First-principles data

crystal  symmetry  case  method  remark  result
trinickel silicide (Ni$_3$Si)  #221  chlorine interstitial, secondary low-lying site, Cl bonded to 6 Ni, Ni sublattice distorted off its ideal sites, 1.15 Å from the nearest unrelaxed Ni site  PBEsol on rescaled r²SCAN geometries  not checked against measurements; the small cell strains the interstitial, raising its energy  relative energy (above r2SCAN's most stable site, which has Cl next to 6 Ni; without zero-point energy) 0.11 eV
bixbyite In2O3  Ia-3  Hf on In's site next to interstitial O, charge 0, spin 1/2, on the In site with 6 O at a mean 2.19 Å, about C1 symmetry, nucleus: In with 6 O at 2.13 to 2.27 Å, 3.11 Å from the atom with the most spin  hybrid DFT (HSE06)  this charge is never the stable one  quadrupole coupling eQVzz/h of ¹¹⁵In 171 MHz; field-gradient asymmetry η 0.07; net spin on the atom (in its Voronoi cell) -0.003 electrons; net s spin on the atom (in its PAW sphere) -0.002 electrons; net p spin on the atom (in its PAW sphere) -0.002 electrons
rutile GeO2  P42/mnm  Si on Ge's site next to interstitial H, charge +1, Cs symmetry, local vibrational mode: the 2nd highest of 4, a bend or wag of H across its bond to O  DFT (r2SCAN)  -  harmonic wavenumber 1255 cm-1; harmonic wavenumber (D in place of the defect's H) 920 cm-1
*HCN → *CN + *H on Ni$_2$Al$_3$(10$\bar{1}$1) (Al-terminated)  -  -  harmonic transition-state theory on optB88-vdW//rev-vdW-DF2  the same calculation in rev-vdW-DF2 missed its lab check on barriers  log10 of the forward rate constant in s⁻¹ (200 °C) -0.2; log10 of the forward rate constant in s⁻¹ (300 °C) 2.2; log10 of the forward rate constant in s⁻¹ (400 °C) 3.9; log10 of the backward rate constant in s⁻¹ (300 °C, per site at unit coverages) 4.8; log10 of the reaction probability per collision from the gas (300 °C) 0.0
CHCCH* dissociation into CHC* and CH* on the Hf/N-terminated HfN(100) surface  -  -  rev-vdW-DF2  this method missed its lab check; the saddle is mainly another motion than the bond's breaking  activation barrier from the adsorbed reactant 2.36 eV
S segregant at the N-terminated Ru(0001)/TiN(111) coincidence interface  -  one solute atom per 1.01 nm², with TiN strained 0.3% and 0.3% to fit a 16:13 surface-cell match at 13.9° rotation  DFT (r2SCAN)  not checked against measurements; an idealized interface, with no sites tried inside the TiN  free-surface segregation energy from a substitutional site in bulk Ru (negative if bound) (solute on the TiN fracture surface) -1.53 eV
amorphous oxide of In and Ga in the atomic ratio 2:1  -  Ga atom (bonded to 5 O; 2.91 Å from the defect) at an O vacancy holding one H (charge -1; as H on metal; the missing O was bonded to 2 In and 2 Ga; nearest metals In at 1.6 Å, In at 2.0 Å, Ga at 2.2 Å, Ga at 3.0 Å and Ga at 3.3 Å)  LAK on r²SCAN geometries  such values missed their lab check; a learned potential made the glass; it may ionize in a larger cell; metals trap two of the electrons, and in HSE06 such forms are almost never as stable as charge +1; includes a lasting rearrangement of the glass  quadrupole coupling C_Q of ⁷¹Ga -19.9 MHz
α-alumina  -  silicon incorporated on the aluminum sublattice next to germanium incorporated on the aluminum sublattice, charge -1, spin 1/2, about C3 symmetry, nucleus: Al with 6 O at 1.87 to 2.07 Å, 2.87 Å from the atom with the most spin  DD-PBE0 on HSE06 geometries  this charge is never the stable one  quadrupole coupling eQVzz/h of ²⁷Al 3.85 MHz; net spin on the atom (in its Voronoi cell) 0.064 electrons
amorphous SiO2 with 4.1 OH per nm²  -  etch step (*O)SiF3 + H(g) → *OH + SiF3(g) (H• breaking the last Si-O back bond, from the O side; once the site has reacted with 2 HF), at a site with one Si that starts bonded to F at 1.56, F at 1.57, F at 1.57 and O at 1.60 Å, whose 1.60 Å bond breaks, 1.45 nm² cell  r²SCAN+rVV10  not checked against measurements; one patch of a glass that a learned potential made; one site of one small amorphous model; the surface is metastable, as it has a lower form  adsorption energy before reaction (negative if bound) -0.09 eV; reaction energy (from the separated reactants to the separated products) 0.82 eV
AlOs  #221  Sn dissolved, rich limits from the elemental reference phases or the onset of spontaneous vacancy formation, neglecting secondary compound phases  DFT (r2SCAN)  this method missed its lab check; this route is in doubt  equilibrium activation energy of diffusion by Os vacancies, from its most stable site (Os-rich) 4.52 eV; equilibrium activation energy of diffusion by Al vacancies, from its most stable site (Os-rich) 6.00 eV; equilibrium activation energy of diffusion by Os vacancies, from its most stable site (Al-rich) 3.43 eV; equilibrium activation energy of diffusion by Al vacancies, from its most stable site (Al-rich) 8.44 eV
single Ni atom adsorbed on Ir(111) at a biaxial strain of −3%  -  -  DFT (PBEsol)  not checked against measurements  hopping diffusion barrier in the easiest direction 0.213 eV
hafnium oxide (HfO$_2$)  #29  carbon incorporated on the oxygen sublattice, on O bonded to 3 Hf at 2.10 Å on average, magnetization 1 μB per cell at charge +1 and 0 μB per cell at charge 0, not the lowest-energy form at charge +1  HISS  such barriers missed their lab check, and real ones can be far lower  classical capture barrier from the configuration-coordinate curves (electron capture at charge +1) 1.16 eV; Marcus capture barrier (electron capture at charge +1) 0.86 eV; Marcus capture barrier (hole capture at charge 0) 1.30 eV